First-principles data

When hexagonal Ba₄NiRh₂Zn [P-6m2] is calculated with r2SCAN+rVV10, the mean Bader charge on barium atoms is 0.81 e, the mean Bader charge on nickel atoms is -0.55 e, the mean Bader charge on rhodium atoms is -1.21 e and the mean Bader charge on zinc atoms is -0.24 e.
When tetragonal CaCo₂NSi₂ [I4/mmm] is calculated with r²SCAN, the mean Bader charge on calcium atoms is 1.49 e, the mean Bader charge on cobalt atoms is -0.64 e, the mean Bader charge on silicon atoms is 1.06 e and the mean Bader charge on nitrogen atoms is -2.33 e.
When tetragonal HfMn₃Pt₁₂ [P4/mmm] is calculated with r²SCAN, the mean Bader charge on hafnium atoms is 2.00 e, the mean Bader charge on manganese atoms is 1.12 e and the mean Bader charge on platinum atoms is -0.45 e.
We ran r²SCAN on InGaSnO5 [P2/m] and found that its mean Bader charge on indium atoms is 2.00 e, its mean Bader charge on gallium atoms is 1.95 e, its mean Bader charge on tin atoms is 2.60 e and its mean Bader charge on oxygen atoms is -1.31 e.